Computed values

Task: estimate the HSE06 (relaxed in HSE06) result for the chlorine-on-oxygen substitutional defect in amorphous indium-gallium-zinc oxide (In:Ga:Zn molar ratio of 1:1:4) (at an O site originally bonded to Zn at 1.91 Å, Zn at 1.92 Å, In at 2.08 Å, Fermi level at the conduction band minimum, against ½Cl2 and ½O2) (remark: a learned potential made the glass; not checked against measurements; one site in one model; includes a lasting rearrangement of the glass).
Answer: formation energy of the defect in the -1 charge state 2.08 eV

Q: What does HSE06 give for the self-trapped-hole peroxide state (q = +2) in a-In-Ga-Zn-O with In:Ga:Zn = 5:1:3 (on atoms within a few Å of an O site at the top of the valence band, originally bonded to Zn at 1.89 Å, In at 2.07 Å, In at 2.24 Å, In at 2.24 Å, Fermi level at the conduction band minimum, against the perfect film) (remark: a learned potential made the glass; not checked against measurements, and a related check on crystals missed; one site in one model)?
A: The formation energy of the defect in the +2 charge state is 2.55 eV.

Task: estimate the HISS result for oxygen interstitial defect in a-In-Ga-O, In/Ga = 3/1 (at a site where it rests at charge 0 as a peroxide ion, with O bonded to Ga at 1.96 Å, In at 2.20 Å, and O bonded to Ga at 1.88 Å, In at 2.56 Å, Fermi level at the conduction band minimum, against ½O2) (remark: a learned potential made the glass; not checked against measurements, and a related check on crystals missed; a single hole may be bound too weakly; one site in one model).
Answer: formation energy of the defect in the -1 charge state 0.14 eV

Task: estimate the rev-vdW-DF2 result for RuCl(CO) adsorbed on Al-terminated RuAl(100) precovered with 5.6 C per nm² (1.07 nm² cell) (remark: this method missed its lab check on clean surfaces; the surface itself rearranges; the layer rearranges into a higher form than its reference, and a lower one may exist).
Answer: E_f [Ru(s)/CH4(g)/H2O(g)/HCl(g)/H2(g) references] 0.06 eV and adsorption energy relative to that on the clean surface (positive = destabilized) -0.15 eV

Q: What does optB88-vdW//rev-vdW-DF2 give for Ni(PF3)2/NiSi2(111) (Si-terminated) (remark: the same calculation in rev-vdW-DF2 missed its lab check)?
A: The formation energy ΔEf with respect to solid nickel and gaseous HF, PH3 and H2 is -5.05 eV.

Q: What does r2SCAN give for O interstitial in 10:1:1 (In:Ga:Zn) amorphous In-Ga-Zn oxide (at a site where it rests at charge 0 as a peroxide ion, with O bonded to In at 2.18 Å, In at 2.26 Å, and O bonded to In at 2.16 Å, In at 2.22 Å, Fermi level at the conduction band minimum, against ½O2) (remark: a learned potential made the glass; not checked against measurements, and a related check on crystals missed; one site in one model)?
A: The formation energy of the defect in the 0 charge state is 0.92 eV and the formation energy of the defect in the -2 charge state is 0.06 eV.

Task: estimate the rev-vdW-DF2 result for CCHCHC on Al/Ir-terminated IrAl(110) (remark: this method missed its lab check).
Answer: reaction energy of formation from gaseous CH4 and gaseous H2 5.12 eV

Task: estimate the HSE06 (relaxed in HSE06) result for interstitial Cl in amorphous In-Ga-Zn oxide (In:Ga:Zn = 1:4:1) (at a site where it rests at charge -1 as a chloride ion, with Cl bonded to Ga at 2.40 Å, In at 2.63 Å, In at 2.91 Å, Fermi level at the conduction band minimum, against ½Cl2) (remark: a learned potential made the glass; not checked against measurements; one site in one model).
Answer: formation energy of the defect in the -1 charge state -0.87 eV